With r2SCAN+rVV10, we obtain for C₁₀H₆Cd₂O₁₀ in C2/c an electron DOS mass mde of 3.8 m0, an effective density of states in the conduction band at 300 K of 1.8e+20 cm⁻³, an energy separation to the next conduction band of 0.30 eV, a mh* of 25 m0, a mdh* of 16 m0 and a NV (300 K) of 1.7e+21 cm⁻³.